- BaSr4Si2Se4 [P21/m]: r2SCAN meta-GGA bulk modulus 39 GPa